Computed values

Within hybrid DFT (HSE06), the indium–calcium complex (InGa–CaGa) in hexagonal gallium nitride (charge +1, spin 1, about Cs symmetry, nucleus: Ga with 4 N at 1.91 to 1.99 Å, 1.99 Å from the atom with the most spin, mean of 2 alike) (remark: the isotropic part lacks core polarization) is found to have an A_iso(⁶⁹Ga) of -41.5 MHz and a ⁶⁹Ga anisotropic hyperfine parameter b (A∥ = a + 2b) of 0.95 MHz. Chromium replacing gallium (CrGa) in ZB gallium arsenide (charge 0, spin 3/2, about C3v symmetry, nucleus: Ga with 4 As at 2.45 to 2.47 Å, 3.99 Å from the atom with the most spin, mean of 6 alike) was studied in r2SCAN on HSE06 geometries (remark: the isotropic part lacks core polarization; in a test radical the isotropic part was over 25% off the all-electron value), where its A_iso(⁶⁹Ga) equals 25.4 MHz and its ⁶⁹Ga anisotropic hyperfine parameter b (A∥ = a + 2b) equals 0.21 MHz. Within DD-PBE0 on HSE06 geometries, Be on Ga's site next to In on Ga's site in β-Ga2O3 (C2/m) (charge +1, spin 1, on the Ga site with 4 O at a mean 1.84 Å and the Ga site with 6 O at a mean 2.00 Å, about C1 symmetry, nucleus: Ga with 6 O at 1.91 to 2.16 Å, 2.16 Å from the atom with the most spin) (remark: the isotropic part lacks core polarization) is found to have an A_iso(⁶⁹Ga) of -16.8 MHz and a ⁶⁹Ga anisotropic hyperfine parameter b (A∥ = a + 2b) of -0.30 MHz.